Mo4W3Nb2 in P-3m1, biaxial ε_∥ = +0.5%, (0001) plane; r2SCAN; DOS within ~0.2 eV of E_F 0.443 states/eV per atom; total energy per atom referenced to zero strain 1.011 meV atom⁻¹; average in-plane stress (tensile positive) 2.017 GPa
beryllium monosulfide (BeS) in P4_2/mnm; B1WC; volume per atom 14.8 Å^3/atom
MgCd2Zn2O5 in R3m, -1% biaxial strain in the (10-10) plane; r2SCAN; total energy per atom referenced to zero strain 1.420 meV atom⁻¹; average in-plane stress (tensile positive) -1.673 GPa
Sn2Cu2Pt in P-6m2; HSE06; DOS within ~0.2 eV of E_F 0.223 states/eV per atom